At the DFT-r2SCAN level, Ca₄Ta₂O₉ (space group P2₁/c) shows an O rms displacement from equilibrium along a, ⟨u_a²⟩^(1/2), at 298 K of 0.088 Å, an rms vibrational amplitude of O in the b direction at 298 K of 0.084 Å and a root mean square atomic displacement (O, ∥ c, 298 K) of 0.089 Å.
According to DFT-r2SCAN, CaBe₂N₂ (space group I4/mcm) has a root mean square atomic displacement (Ca, ∥ c, 298 K) of 0.081 Å, a root-mean-square displacement of calcium perpendicular to the c axis at 298 K of 0.082 Å, a root mean square atomic displacement (Be, ∥ c, 298 K) of 0.095 Å, a root-mean-square displacement of beryllium perpendicular to the c axis at 298 K of 0.065 Å, a root mean square atomic displacement (N, ∥ c, 298 K) of 0.111 Å and a root-mean-square displacement of nitrogen perpendicular to the c axis at 298 K of 0.063 Å.
At the DFT-r2SCAN level, Ba₃Ge₆O₉N₄ (space group P3) shows a root mean square atomic displacement (N, ∥ c, 298 K) of 0.131 Å and a root-mean-square displacement of nitrogen perpendicular to the c axis at 298 K of 0.080 Å.
At the DFT-r2SCAN level, CrTiVSe₄ (space group Cm) shows a V rms displacement from equilibrium along a, ⟨u_a²⟩^(1/2), at 298 K of 0.082 Å, an rms vibrational amplitude of V in the b direction at 298 K of 0.078 Å, a root mean square atomic displacement (V, ∥ c, 298 K) of 0.081 Å, a Se rms displacement from equilibrium along a, ⟨u_a²⟩^(1/2), at 298 K of 0.080 Å, an rms vibrational amplitude of Se in the b direction at 298 K of 0.078 Å and a root mean square atomic displacement (Se, ∥ c, 298 K) of 0.078 Å.
According to DFT-r2SCAN, LuTa₃O₉ (space group Pnma) has an O rms displacement from equilibrium along a, ⟨u_a²⟩^(1/2), at 298 K of 0.071 Å, an rms vibrational amplitude of O in the b direction at 298 K of 0.077 Å and a root mean square atomic displacement (O, ∥ c, 298 K) of 0.073 Å.
At the DFT-r2SCAN level, MgAu₂F₈ (space group P2₁/c) shows a F rms displacement from equilibrium along a, ⟨u_a²⟩^(1/2), at 298 K of 0.128 Å, an rms vibrational amplitude of F in the b direction at 298 K of 0.159 Å and a root mean square atomic displacement (F, ∥ c, 298 K) of 0.126 Å.
At the r2SCAN+U level, Fe₂GeO₄ (space group I4₁/a) shows a root mean square atomic displacement (Fe, ∥ c, 298 K) of 0.073 Å, a root-mean-square displacement of iron perpendicular to the c axis at 298 K of 0.071 Å, a root mean square atomic displacement (Ge, ∥ c, 298 K) of 0.061 Å, a root-mean-square displacement of germanium perpendicular to the c axis at 298 K of 0.060 Å, a root mean square atomic displacement (O, ∥ c, 298 K) of 0.078 Å and a root-mean-square displacement of oxygen perpendicular to the c axis at 298 K of 0.076 Å.
At the DFT-r2SCAN level, CoPd2Te2 (space group Ibam) shows a Co rms displacement from equilibrium along a, ⟨u_a²⟩^(1/2), at 298 K of 0.083 Å, an rms vibrational amplitude of Co in the b direction at 298 K of 0.081 Å, a root mean square atomic displacement (Co, ∥ c, 298 K) of 0.073 Å, a Pd rms displacement from equilibrium along a, ⟨u_a²⟩^(1/2), at 298 K of 0.094 Å, an rms vibrational amplitude of Pd in the b direction at 298 K of 0.098 Å and a root mean square atomic displacement (Pd, ∥ c, 298 K) of 0.102 Å.